C14 YOs2; r²SCAN0; total magnetic moment per atom 0.12 μ_B/atom